With HSE06 on r2SCAN geometries, we obtain for a Ga atom (bonded to 4 O; 3.10 Å from the defect) at an O vacancy (charge +2; the missing O was bonded to 3 Ga; nearest metals Ga at 1.9 Å, Ga at 2.1 Å, Ga at 2.4 Å, Ga at 3.1 Å and In at 3.3 Å) in a-InGaO (In:Ga = 1:2) (remark: such values missed their lab check; a learned potential made the glass) a ⁷¹Ga quadrupole coupling C_Q (eQV_zz/h) of 11.8 MHz.
With DFT-r2SCAN, we obtain for a Ga atom (bonded to 5 O; to 4 O without the defect; 3.40 Å from the defect) at an O vacancy (charge +2; the missing O was bonded to 2 Ga and 1 Zn; nearest metals Zn at 2.2 Å, Ga at 2.9 Å, Ga at 3.4 Å, Ga at 3.4 Å and Zn at 3.4 Å) in a-GaZnO (Ga:Zn = 2:1) (remark: such values missed their lab check; a learned potential made the glass; includes a lasting rearrangement of the glass; the sign means little, as η is near 1) a ⁷¹Ga quadrupole coupling C_Q (eQV_zz/h) of -8.5 MHz and a quadrupolar asymmetry of 0.90.